DFT results

compound  case  functional  remark  electron affinity [eV]
HfZrSeS3O2  freestanding sheet  HSEsol  doubtful  3.6
HfTiS2Se2  freestanding sheet, uniaxial ε = +2.4% along the shortest lattice translation  r2SCAN  -  5.4
NaBiCl4  freestanding sheet, both in-plane lattice constants changed by +4%  HSE06@PBE  -  4.5
MoTeSe  freestanding sheet  PBEsol  -  3.7
AuBr  freestanding sheet  PW91  -  3.4
ZrSnS4  sheet  PBE  -  6.3
H3OBr  freestanding sheet  WC  -  0.6
PtSSe  sheet, +0.8% biaxial strain in its plane  MS2  doubtful  4.1
Bi3Sb3Se2STe6  freestanding sheet  HSE06  doubtful  4.8
BiSbSe3  sheet  rev-vdW-DF2  -  5.1
HfS2  freestanding sheet, +3% in-plane uniaxial strain perpendicular to the shortest lattice vector  PBEsol  -  5.2
MgZnPI  freestanding sheet, +2% in-plane uniaxial strain perpendicular to the shortest lattice vector  PW91  doubtful  2.2
WMo2S6  sheet  RPBE+SOC  -  4.2
GeBiSbTe4  sheet, +1% uniaxial strain in its plane, at right angles to a shortest lattice vector  PBEsol  doubtful  5.0
PbCl2  freestanding sheet  PBE  -  4.3
SnZrS2Se2  freestanding sheet  HSE03  -  6.1
CdO  sheet  HSE06  -  3.8
GeSb2Te4  freestanding sheet, uniaxially strained by +2% along a shortest lattice vector, transverse dimensions unchanged  PBEsol+SOC  -  4.6
SnHgSeTe  freestanding sheet  r2SCAN  doubtful  3.7
BSb  freestanding sheet  RPBE  -  4.0
MoS2  freestanding sheet, -0.8% in-plane uniaxial strain perpendicular to the shortest lattice vector  PBEsol  -  4.1
GeTe  freestanding sheet  PBEsol  -  3.5
Mg2H2O3  freestanding sheet  HSE06@PBE  -  0.9
In5GaSe6  freestanding sheet, both in-plane lattice constants changed by +3%  PBE+rVV10L  -  4.6